DFT results

Within PBEsol ΔSCF on r2SCAN+rVV10 geometries, a surface Zr atom (bonded to 7 O, and to O of the adsorbate; 1.7 Å below the adsorbate-free surface's top heavy atom) beside intact adsorbed Si(OEt)4 on hydroxylated monoclinic ZrO2(-111), with 4.5 bridging OH per nm² (coverage 0.75 per nm²) (remark: its lab check passed, but had no case like this; a bond of the surface opens; less sure for a transition metal in a compound) is found to have a ΔBE(Zr 3d5/2) vs. the substrate peak of 0.28 eV.

Within r2SCAN, an O atom (bonded to 1 In, 1 Ga and 1 Zn; 2.76 Å from the defect) at interstitial H (charge -1; as H on metal; nearest metals Zn at 1.6 Å, Ga at 1.9 Å, Ga at 3.0 Å, Ga at 3.1 Å and Ga at 3.2 Å) in amorphous oxide with a metal composition of In:Ga:Zn = 1:2:1 (remark: not checked against measurements; a learned potential made the glass; usually not the lowest form at this charge; without the cell's charged background, about 0.2 eV higher per unit of positive charge; with the core hole its sign may differ) is found to have an initial-state oxygen 1s core-electron binding energy minus its mean value in the film without defects of -0.17 eV and an O 1s binding energy shift in the initial-state approximation, relative to the same atom without the defect of -0.12 eV.

Mo2C in Pbcn (ζ-Fe2N-type structure, axes a < c < b, in tension along [100], other stresses relaxed) was studied in RPBE, where its tensile stress (true) at 1% extension equals 2.94 GPa, its tensile stress (true) at 2.5% extension equals 6.94 GPa, its tensile stress (true) at 5% extension equals 12.5 GPa, its tensile stress (true) at 7.5% extension equals 16.8 GPa, its tensile stress (true) at 10% extension equals 19.9 GPa and its tensile stress (true) at 12.5% extension equals 22.0 GPa.

Within HSE06, Cu substituting for Ga in GaP (charge 0, spin 1, about C3v symmetry, nucleus: Ga with 4 P at 2.36 to 2.38 Å, 3.81 Å from the atom with the most spin, mean of 6 alike) (remark: sensitive to the k-mesh) is found to have a site spin magnetisation (Voronoi-cell integration) of 0.015 electrons, an integrated s spin density inside the atomic PAW sphere of -0.001 electrons, a site-projected net spin of p character (PAW sphere) of 0.010 electrons and a d contribution to the site's PAW-sphere spin magnetisation of 0.009 electrons.

Within DD-PBE0 on HSE06 geometries, Al on Si's site next to B on Si's site in beta-Si3N4 in P63/m (charge -1, spin 1/2, about Cs symmetry, nucleus: Si with 4 N at 1.71 to 1.78 Å, 1.78 Å from the atom with the most spin) is found to have a site spin magnetisation (Voronoi-cell integration) of 0.006 electrons.

the reactant complex of the gas-phase protolysis Ru(Me-amd)2(CO)2 + HN(CH3)2 → Ru(N(CH3)2)(Me-amd)(CO)2 + HMe-amd (singlet; HMe-amd: N,N'-dimethylacetamidine, Me-amd: N,N'-dimethylacetamidinate) was studied in PW6B95-D3(BJ)//ωB97X-D3(BJ) (remark: not checked against measurements), where its H(298 K) − ΣH(free reactants, 298 K) equals -35.2 kJ mol⁻¹.

Within PBEsol on HSE06 geometries, N substituting for O paired with Ca substituting for Hf in m-HfO2 (charge +2, spin 1/2, on the O site with 3 Hf at a mean 2.08 Å, about C1 symmetry, nucleus: Hf with 7 O at 2.05 to 2.22 Å and 1 N at 2.60 Å, 2.6 Å from the atom with the most spin) is found to have a site spin magnetisation (Voronoi-cell integration) of 0.019 electrons.

Pt at an interstitial site in rutile MgF2 in P42/mnm (in the growth that favours it most, with chemical potentials relative to the elements of 0 eV for Pt) was studied in r2SCAN with HSE06 band edges (remark: a lower state may be missing; an unsure finite-size correction; not checked against measurements), where its formation energy E_f of the defect with charge +4 for a Fermi level at the top of the valence band equals -4.76 eV, its formation energy E_f of the defect with charge +3 for a Fermi level at the top of the valence band equals -3.69 eV and its formation energy E_f of the defect with charge +2 for a Fermi level at the top of the valence band equals -1.73 eV.

an added carbon atom in amorphous Ti47N33O20 (mean over cells, without zero-point energy) was studied in r2SCAN (remark: not checked against measurements; a site's energy may be too low, if the glass itself settled; a most stable site has a host atom moved to another place, and a lower one may have been missed; a learned potential made the glass), where its solution energy at the most stable site per atom, relative to diamond equals -1.21 eV.

N on O's site next to a vacancy of Mg in MgO in Fm-3m (charge 0, spin 1/2, about Cs symmetry, nucleus: O with 5 Mg at 1.99 to 2.06 Å, 2.99 Å from the atom with the most spin) was studied in HSE06 (remark: this charge is never the stable one), where its ¹⁷O Fermi contact term equals -8.38 MHz, its anisotropic part b of the ¹⁷O hyperfine interaction (A∥ = a_iso + 2b) equals -3.88 MHz, its eQV_zz/h at the ¹⁷O nucleus equals 1.22 MHz, its η equals 0.10, its site spin magnetisation (Voronoi-cell integration) equals 0.022 electrons and its integrated s spin density inside the atomic PAW sphere equals 0.001 electrons.

CH3CH(CH3)OH* → CH3CH(CH3)O* + H* on Mo(110) already carrying 5.3 × 10¹⁴ I adatoms/cm² (1.12 nm² cell) was studied in optB88-vdW//rev-vdW-DF2 (remark: the same calculation in rev-vdW-DF2 missed its lab check on clean surfaces' barriers), where its forward barrier E_a,fwd, referenced to the adsorbed reactant equals 0.53 eV and its transition-state energy relative to that on the clean surface, both referenced to the gas phase equals 0.50 eV.

Within HSE06, Mo on a lattice site in diamond (C) (charge +2, Mo relaxed off the site) (remark: from a small supercell, whose images affect the defect strongly) is found to have a molybdenum–carbon separation (3 closest C atoms neighbouring Mo or its initial position) of 1.80 Å, a Mo–C stretching force constant for the 3 nearest C atoms among the neighbors of Mo and of its initial site of 37.0 eV/Å², a Mo–C distance (4th nearest C among the neighbors of Mo and of its original site) of 2.10 Å and a Mo–C bond-stretching force constant (4th closest C atom among the neighbours of Mo and of its original site) of 11.1 eV/Å².

A Zn atom (bonded to 4 O at 1.92 to 1.98 Å) in amorphous oxide with a metal composition of In:Ga:Zn = 2:1:3 (defect-free, quenched sample 4) was studied in HSE06 on r2SCAN geometries (remark: such values missed their lab check; a learned potential made the glass), where its C_Q (e²qQ/h) of ⁶⁷Zn equals -19.6 MHz.

Within RPBE//rev-vdW-DF2, HCOOH(ad) → HCOO(ad) + H(ad) on EtCp/Rh(211) (EtCp precoverage 1.7 × 10¹⁴ cm⁻²) (1.78 nm² cell) (remark: the clean surface's cell may differ in width) is found to have a transition-state energy relative to that on the clean surface, both referenced to the gas phase of -0.10 eV.

the reaction Al(iPr-amd)(CH3)2* → Al(iPr-amd)(CH3)* + CH3* on Co(0001) (iPr-amd: N,N'-diisopropylacetamidinate) was studied in rev-vdW-DF2 (remark: this method puts whole depositions too far uphill), where its energy of reaction with all species adsorbed separately equals -0.85 eV.

Fe substituting for Si in 4H-SiC (on the hexagonal site of Si, net spin 5 μB at charge -1 and 4 μB at charge -2) was studied in HISS (remark: such values missed their lab check), where its PL band width W(0 K) for hole capture by the -2 state equals 0.41 eV.

the gas-phase oxidative-addition pathway from Rh(CH2CHCH2)(CO)2 + HF to RhH(CH2CHCH2)F(CO)2 was studied in PBE0-D3(BJ)//ωB97X-D3(BJ) (remark: the same calculation in ωB97M-V missed its lab check on transition metals' reaction enthalpies; the path may end in a higher isomer of the product), where its 298 K reaction enthalpy equals 57.2 kJ mol⁻¹.

MoCl4 adsorbed on Si-terminated tetragonal MoSi2(112) precovered with 4.0 N(CH3)2 per nm² (1.24 nm² cell) was studied in r2SCAN+rVV10//rev-vdW-DF2 (remark: the same calculation in rev-vdW-DF2 missed its lab check on clean surfaces; the surface itself rearranges; a bond is so stretched that an adsorbate may be little more than its pieces; the layer rearranges into a higher form than its reference, and a lower one may exist; an adsorbed state may be short-lived; it may split as it lands), where its adsorption energy penalty vs. the clean surface (positive = weaker binding) equals 2.27 eV.

Br migration by the interstitial mechanism in Al in Fm-3m (under 1 bar of Br2, as if the solution stayed dilute and no compound formed) was studied in RPBE + harmonic transition-state theory on rescaled r2SCAN geometries and vibrations (remark: not checked against measurements; the small cell strains the interstitial, raising its energy; the small cell strains the saddle, raising its energy; the barrier differs much at the rougher settings that chose the path), where its log10 P (permeability in atoms/m/s, T = 100 °C) equals -47.0, its log10 P (permeability in atoms/m/s, T = 400 °C) equals -18.0 and its log10 P (permeability in atoms/m/s, T = 800 °C) equals -4.5.

Li substituting for Al paired with B substituting for Al in AlN (charge -2, atom: Li with 4 N at 2.01 to 2.12 Å, part of the defect) was studied in PBEsol ΔSCF on r2SCAN geometries (remark: such values missed their lab check, which had only other elements), where its Li 1s binding energy minus that of lithium substituting for aluminum in charge state -2 equals 0.18 eV.

Within r2SCAN, C on Ge's site next to a vacancy of Ge in diamond-cubic Ge in Fd-3m (in its lowest form at each charge) (remark: the spin is unsure) is found to have a relaxation volume of the defect with charge 0 of -31.4 Å^3, a lower bound over defect orientations of the formation energy change per unit tensile biaxial strain in the (001) plane, defect charge 0 of 161 meV/%, a largest (most positive or least negative) strain derivative of the formation energy among defect orientations, (001) biaxial tension, q = 0 of 227 meV/%, a dE_f/dε for uniaxial stress ∥ [110] (ε > 0 in tension, q = 0, min. over orientations) of 18 meV/% and a strain derivative of the defect formation energy for uniaxial stress along [110] (tensile strain positive), charge state 0, maximum over defect orientations of 204 meV/%.

Within r2SCAN, an O atom (bonded to 3 In; to 3 In and 1 Zn without the defect; 1.59 Å from the defect) at interstitial H (charge +1; as a hydroxyl; nearest metals In at 2.6 Å, In at 2.6 Å, In at 2.6 Å, In at 2.8 Å and Zn at 2.8 Å) in amorphous In-Zn-O with In:Zn = 5:1 (remark: such values missed their lab check; a learned potential made the glass; includes a lasting rearrangement of the glass) is found to have a C_Q (e²qQ/h) of ¹⁷O of -2.56 MHz and a quadrupole asymmetry parameter η of 0.83.

N bound to the C vacancy in Ta2AlC in P63/mmc was studied in r2SCAN (remark: not checked against measurements), where its log₁₀(N_vac/N_host) for a trapped N fraction of 0.5 at T = 100 °C equals -14.0, its log₁₀(N_vac/N_host) for a trapped N fraction of 0.5 at T = 400 °C equals -8.1 and its log₁₀(N_vac/N_host) for a trapped N fraction of 0.5 at T = 800 °C equals -5.3.

Within r2SCAN molecular dynamics, one impact of a neutral 15 eV Ar atom on (100)-oriented Si0.5Ge0.5 (2×1 surface reconstruction, termination of 1 Cl/dimer atom) (incident along the normal, aimed at a point 0.1 Å from the middle of the widest gap between the top atoms, on a line that passes 1.85 Å from Ge 1.2 Å below the top and 0.23 Å from Ge 2.5 Å below the top, slab at 0 K, depths below the host's highest atom, negative above it) (remark: one trajectory, not a mean) is found to have a slab KE at t = 48.1 fs of 0.33 eV, a slab KE at t = 56.2 fs of 0.38 eV, a slab KE at t = 71.6 fs of 2.19 eV, a slab KE at t = 101.1 fs of 5.69 eV, a slab KE at t = 155.1 fs of 2.34 eV and a slab KE at t = 191.1 fs of 1.58 eV.